Computed values

1. At3 Ga2 (I41/amd), (110) in-plane biaxial strain of -1.5%: DFT (PBEsol) theoretical VBM–CBM gap 0.00 eV
2. silicon phosphide (SiP) (C2/m): r²SCAN+D3(BJ) lowest q = 0 optical phonon frequency ν_opt (minus sign if imaginary) 98.55 cm-1
3. ZrIr2Zn (P4/mmm), -1.5% biaxial strain in the (110) plane: vdW-DF3-opt1 V/N 15.1 Å³ per atom
4. Zr4InSiN2 (P-6m2): DFT (r2SCAN) intrinsic resistivity at 300 K 34.6 uOhm cm
5. Ru2 Ta1 W3 (Cmm2): DFT (PBEsol) ΔEf 0.12 eV/atom
6. Al2 Cu1 (Pmmm): r²SCAN+D3(BJ)-ATM+SOC average DOS within approximately ±0.2 eV of the Fermi level 0.280 states/eV per atom
7. La1 N2 Ni2 Sr1 (P-4m2): PET-OMat-S (machine-learned potential) lowest q = 0 optical phonon frequency ν_opt (minus sign if imaginary) 95.49 cm-1
8. Pd2 Pt1 V1 (P4/mmm), (100) in-plane biaxial strain of -2.4%: r²SCAN+SOC magnetization M 0.35 μ_B/atom
9. NiCu3Ag2 (P-3m1), +2% uniaxial strain along [0001]: DFT (r2SCAN) V/N 13.5 Å³ per atom
10. Mo2N (P-31m), on the lattice of V2N: SCAN+rVV10 average DOS within approximately ±0.2 eV of the Fermi level 0.550 states/eV per atom
11. Al2 Ga1 N3 (Imm2): DFT (r2SCAN) lowest q = 0 optical phonon frequency ν_opt (minus sign if imaginary) 220.5 cm-1, lattice thermal conductivity at 300 K, averaged over x, y and z 113.9 W/m·K, average κL at 300 K (isotopically pure) 119.4 W/m·K
12. Hg3Mg5S5Se3 (P3m1): DFT (r2SCAN) lowest q = 0 optical phonon frequency ν_opt (minus sign if imaginary) 14.69 cm-1